{"formula": "Pd3Cu", "sg": "P63/mmc", "xc": "EAM (force field)", "elastic stiffness coefficient c44 [GPa]": 35.15, "polycrystalline Poisson's ratio ν (Hill average)": 0.375, "aggregate compressional wave velocity VP [km/s]": 4.611, "speed of sound (shear waves, polycrystal) [km/s]": 2.063, "θD from the mean sound velocity [K]": 286.2}
{"formula": "CuHfLi3Zn", "sg": "R3m, no. 160", "xc": "PET-OMat-S (machine-learned potential)", "elastic stiffness coefficient c44 [GPa]": 28.92, "polycrystalline Poisson's ratio ν (Hill average)": 0.273, "aggregate compressional wave velocity VP [km/s]": 3.926, "speed of sound (shear waves, polycrystal) [km/s]": 2.193, "θD from the mean sound velocity [K]": 296.8}
{"formula": "CrCu3Se4", "sg": "P-43m", "xc": "DFT (PBEsol)", "elastic stiffness coefficient c44 [GPa]": 16.42, "maximum spin magnetic moment on a single atom [μB]": 1.247, "polycrystalline Poisson's ratio ν (Hill average)": 0.295, "aggregate compressional wave velocity VP [km/s]": 3.388, "speed of sound (shear waves, polycrystal) [km/s]": 1.826, "θD from the mean sound velocity [K]": 220.0}
{"formula": "Co2GeNi2Si", "sg": "P4mm, no. 99", "xc": "MACE-MPA-0 (machine-learned potential)", "elastic stiffness coefficient c44 [GPa]": 45.94, "polycrystalline Poisson's ratio ν (Hill average)": 0.383}
{"formula": "Al2NiRu", "sg": "Fm-3m, no. 225", "xc": "DFT (PBEsol)", "elastic stiffness coefficient c44 [GPa]": 123.8, "polycrystalline Poisson's ratio ν (Hill average)": 0.296, "aggregate compressional wave velocity VP [km/s]": 6.695, "speed of sound (shear waves, polycrystal) [km/s]": 3.605, "θD from the mean sound velocity [K]": 516.9}
{"formula": "Ge2LaO8Ta", "sg": "I-4, no. 82", "xc": "PET-MAD-S 1.6 (machine-learned potential)", "elastic stiffness coefficient c44 [GPa]": 39.81, "polycrystalline Poisson's ratio ν (Hill average)": 0.349, "aggregate compressional wave velocity VP [km/s]": 6.224, "speed of sound (shear waves, polycrystal) [km/s]": 2.996, "θD from the mean sound velocity [K]": 446.9}
{"formula": "As4GeMg2Si", "sg": "I-42m, no. 121", "xc": "DFT (PBEsol)", "elastic stiffness coefficient c44 [GPa]": 25.61, "polycrystalline Poisson's ratio ν (Hill average)": 0.342}
{"formula": "O6Os2Sr", "sg": "P-31m, no. 162", "xc": "SevenNet-l3i5 (machine-learned potential)", "elastic stiffness coefficient c44 [GPa]": 26.20, "polycrystalline Poisson's ratio ν (Hill average)": 0.341, "aggregate compressional wave velocity VP [km/s]": 4.085, "speed of sound (shear waves, polycrystal) [km/s]": 2.005, "θD from the mean sound velocity [K]": 275.6}
{"formula": "BPSi2", "sg": "I-42d, no. 122", "xc": "PET-MAD-S 1.6+D3(BJ) (machine-learned potential)", "elastic stiffness coefficient c44 [GPa]": 108.3, "polycrystalline Poisson's ratio ν (Hill average)": 0.227, "HV (empirical estimate) [GPa]": 13.01, "aggregate compressional wave velocity VP [km/s]": 9.464, "speed of sound (shear waves, polycrystal) [km/s]": 5.626, "θD from the mean sound velocity [K]": 753.0}
{"formula": "Ti2VAlC2", "sg": "P3m1", "xc": "MACE-MPA-0 (machine-learned potential)", "elastic stiffness coefficient c44 [GPa]": 117.1, "polycrystalline Poisson's ratio ν (Hill average)": 0.228, "aggregate compressional wave velocity VP [km/s]": 8.589, "speed of sound (shear waves, polycrystal) [km/s]": 5.098, "θD from the mean sound velocity [K]": 732.1}
{"formula": "AsLi2S4Tl", "sg": "I-42m, no. 121", "xc": "MACE-MPA-0 (machine-learned potential)", "elastic stiffness coefficient c44 [GPa]": 9.67, "polycrystalline Poisson's ratio ν (Hill average)": 0.317, "aggregate compressional wave velocity VP [km/s]": 3.169, "speed of sound (shear waves, polycrystal) [km/s]": 1.642, "θD from the mean sound velocity [K]": 192.1}
{"formula": "TaTiVN3", "sg": "P3", "xc": "PET-OMat-S (machine-learned potential)", "elastic stiffness coefficient c44 [GPa]": 142.3, "polycrystalline Poisson's ratio ν (Hill average)": 0.273, "aggregate compressional wave velocity VP [km/s]": 7.367, "speed of sound (shear waves, polycrystal) [km/s]": 4.118, "θD from the mean sound velocity [K]": 624.2}
{"formula": "B2Cu3Y", "sg": "P6/mmm, no. 191", "xc": "PET-OMat-S (machine-learned potential)", "elastic stiffness coefficient c44 [GPa]": 73.70, "polycrystalline Poisson's ratio ν (Hill average)": 0.278, "aggregate compressional wave velocity VP [km/s]": 5.900, "speed of sound (shear waves, polycrystal) [km/s]": 3.271, "θD from the mean sound velocity [K]": 474.5}
{"formula": "GaHf3Zn2", "sg": "P-3m1, no. 164", "xc": "PET-OMat-S (machine-learned potential)", "elastic stiffness coefficient c44 [GPa]": 21.41, "polycrystalline Poisson's ratio ν (Hill average)": 0.412, "aggregate compressional wave velocity VP [km/s]": 3.519, "speed of sound (shear waves, polycrystal) [km/s]": 1.363, "θD from the mean sound velocity [K]": 175.0}
{"formula": "MgZn6Te7", "sg": "R3m", "xc": "PET-OMat-S (machine-learned potential)", "elastic stiffness coefficient c44 [GPa]": 14.95, "polycrystalline Poisson's ratio ν (Hill average)": 0.307, "aggregate compressional wave velocity VP [km/s]": 3.485, "speed of sound (shear waves, polycrystal) [km/s]": 1.839, "θD from the mean sound velocity [K]": 196.5}
{"formula": "IrKS2", "sg": "P-3m1, no. 164", "xc": "SevenNet-l3i5 (machine-learned potential)", "elastic stiffness coefficient c44 [GPa]": 19.13, "polycrystalline Poisson's ratio ν (Hill average)": 0.323, "aggregate compressional wave velocity VP [km/s]": 4.081, "speed of sound (shear waves, polycrystal) [km/s]": 2.088, "θD from the mean sound velocity [K]": 252.5}
{"formula": "AlPtRuZn", "sg": "F-43m, no. 216", "xc": "N12", "elastic stiffness coefficient c44 [GPa]": 102.2, "polycrystalline Poisson's ratio ν (Hill average)": 0.302, "aggregate compressional wave velocity VP [km/s]": 5.242, "speed of sound (shear waves, polycrystal) [km/s]": 2.792, "θD from the mean sound velocity [K]": 389.6}
{"formula": "As2Ga7P3Sb2", "sg": "R3m, no. 160", "xc": "DFT (PBEsol)", "elastic stiffness coefficient c44 [GPa]": 35.98, "polycrystalline Poisson's ratio ν (Hill average)": 0.247, "HV (empirical estimate) [GPa]": 6.185, "aggregate compressional wave velocity VP [km/s]": 4.941, "speed of sound (shear waves, polycrystal) [km/s]": 2.864, "θD from the mean sound velocity [K]": 332.1}
{"formula": "GaIrZn", "sg": "P-62m, no. 189", "xc": "PET-OMat-S (machine-learned potential)", "elastic stiffness coefficient c44 [GPa]": 50.36, "polycrystalline Poisson's ratio ν (Hill average)": 0.356, "aggregate compressional wave velocity VP [km/s]": 4.199, "speed of sound (shear waves, polycrystal) [km/s]": 1.983, "θD from the mean sound velocity [K]": 269.3}
{"formula": "CuMn4Pd3", "sg": "P4/mmm, no. 123", "xc": "PET-OMat-S (machine-learned potential)", "remark": "not the ground state", "elastic stiffness coefficient c44 [GPa]": 79.49, "polycrystalline Poisson's ratio ν (Hill average)": 0.375}
{"formula": "As3Cd2KMg2", "sg": "R-3m, no. 166", "xc": "DFT (PBEsol)", "elastic stiffness coefficient c44 [GPa]": 20.08, "polycrystalline Poisson's ratio ν (Hill average)": 0.238, "aggregate compressional wave velocity VP [km/s]": 3.993, "speed of sound (shear waves, polycrystal) [km/s]": 2.341, "θD from the mean sound velocity [K]": 263.7}
{"formula": "AlGa5N6", "sg": "R3, no. 146", "xc": "GFN1-xTB (tight binding)", "elastic stiffness coefficient c44 [GPa]": 41.61, "polycrystalline Poisson's ratio ν (Hill average)": 0.274, "HV (empirical estimate) [GPa]": 7.847, "aggregate compressional wave velocity VP [km/s]": 5.805, "speed of sound (shear waves, polycrystal) [km/s]": 3.240, "θD from the mean sound velocity [K]": 458.5}
{"formula": "AgCu2Pd3", "sg": "P4/mmm, no. 123", "xc": "PET-OMAD-S (machine-learned potential)", "elastic stiffness coefficient c44 [GPa]": 94.70, "polycrystalline Poisson's ratio ν (Hill average)": 0.380, "aggregate compressional wave velocity VP [km/s]": 4.372, "speed of sound (shear waves, polycrystal) [km/s]": 1.921, "θD from the mean sound velocity [K]": 268.8}
{"formula": "Mg2HgZn5Se8", "sg": "P3m1", "xc": "PET-OMat-S+D3(BJ) (machine-learned potential)", "elastic stiffness coefficient c44 [GPa]": 16.42, "polycrystalline Poisson's ratio ν (Hill average)": 0.338, "aggregate compressional wave velocity VP [km/s]": 4.013, "speed of sound (shear waves, polycrystal) [km/s]": 1.985, "θD from the mean sound velocity [K]": 229.2}